Simulation summary

| Formula | Symmetry | Case | Theory | Remark | p-orbital spin population in the atom's PAW sphere [electrons] |
|---|---|---|---|---|---|
| monoclinic HfO₂ | - | aluminum-on-hafnium substitution next to a sulfur-on-oxygen substitution, charge 0, spin 1/2, on the O site with 3 Hf at a mean 2.08 Å, about C1 symmetry, nucleus: O with 3 Hf at 2.09 to 2.12 Å, 3.04 Å from the atom with the most spin | HSE06 | this charge is never the stable one | 0.015 |
| m-ZrO₂ | - | aluminum-on-zirconium substitution next to a chlorine-on-oxygen substitution, charge +1, spin 1/2, on the O site with 3 Zr at a mean 2.09 Å, about C1 symmetry, nucleus: O with 3 Zr at 2.17 to 2.24 Å, with the most spin | HSE06 | this charge is never the stable one | 0.654 |
| periclase (MgO) | - | fluorine-on-oxygen substitution next to a magnesium monovacancy, charge +1, spin 1, about Cs symmetry, nucleus: O with 6 Mg at 2.08 to 2.14 Å, 5.11 Å from the atom with the most spin, mean of 2 alike | HSE06 | HSE06, which gave the structure, may spread the hole too far | 0.026 |
| α-Al2O3 | R-3c | C on Al's site next to Ga on Al's site, charge 0, spin 1/2, about C1 symmetry, nucleus: O with 4 Al at 1.84 to 1.97 Å, 2.57 Å from the atom with the most spin | HSE06 | this charge is never the stable one | 0.010 |
| HfZrO4 | Pc | Al on Hf's site next to Si on Hf's site, polar orthorhombic phase, Hf and Zr in alternate (001) planes, charge 0, spin 1/2, about C1 symmetry, nucleus: O with 1 Al at 1.83 Å and 1 Zr at 2.15 Å, with the most spin | HSE06 | a lower, rearranged state exists | 0.580 |
| beta-Ga2O3 | C2/m | Mg on Ga's site next to Mg on Ga's site, charge 0, spin 1, on the Ga site with 4 O at a mean 1.84 Å and the Ga site with 6 O at a mean 2.00 Å, about C1 symmetry, nucleus: O with 1 Ga at 1.88 Å and 2 Mg at 1.97 to 2.08 Å, with the most spin | HSE06 | - | 0.645 |
| α-quartz SiO₂ | - | gallium-on-silicon substitution next to interstitial lithium, charge -1, spin 1/2, about C1 symmetry, nucleus: O with 1 Si at 1.57 Å and 1 Ga at 1.85 Å, 1.85 Å from the atom with the most spin | HSE06 | this charge is never the stable one | 0.026 |
| zincite (ZnO) | - | silver-on-zinc substitution next to a nitrogen-on-oxygen substitution, charge +1, spin 1/2, about Cs symmetry, nucleus: O with 1 N at 1.27 Å and 2 Zn at 2.10 Å, 1.27 Å from the atom with the most spin | HSE06 | this charge is never the stable one; the ground state is unsure | 0.302 |
| cubic Y₂O₃ | - | germanium-on-yttrium substitution next to interstitial oxygen, charge 0, spin 1/2, on the Y site with 6 O at a mean 2.28 Å, about C1 symmetry, nucleus: O with 4 Y at 2.23 to 2.42 Å and 1 O at 2.53 Å, 2.53 Å from the atom with the most spin | HSE06 | this charge is never the stable one | 0.049 |
| w-AlN | - | oxygen-on-nitrogen substitution next to an yttrium-on-aluminum substitution, charge 0, spin 1/2, about C1 symmetry, nucleus: N with 4 Al at 1.87 to 1.90 Å, 1.9 Å from the atom with the most spin | HSE06 | this charge is never the stable one | 0.027 |
| Si2N2O | Cmc21 | Co on Si's site, charge +1, spin 3, about C1 symmetry, nucleus: N with 2 Si at 1.75 to 1.76 Å and 1 Co at 1.90 Å, 1.9 Å from the atom with the most spin | HSE06 | - | 0.523 |
| rutile GeO₂ | #136 | aluminum-on-germanium substitution next to an aluminum-on-germanium substitution, charge -1, spin 1/2, about Cs symmetry, nucleus: O with 2 Ge at 1.85 to 1.88 Å and 1 Al at 1.88 Å, 2.65 Å from the atom with the most spin, mean of 2 alike | HSE06 | - | 0.021 |
| rutile TiO₂ | #136 | magnesium-on-titanium substitution next to interstitial hydrogen, charge 0, spin 1/2, about C1 symmetry, nucleus: O with 1 Mg at 2.09 Å and 2 Ti at 2.09 Å, with the most spin | HSE06 | this charge is never the stable one | 0.708 |
| α-GaN | - | aluminum-on-gallium substitution next to a lithium-on-gallium substitution, charge -1, spin 1/2, about C1 symmetry, nucleus: N with 4 Ga at 1.95 to 1.96 Å, 2.99 Å from the atom with the most spin, the higher in isotropic coupling's size of 2 such | HSE06 | - | 0.032 |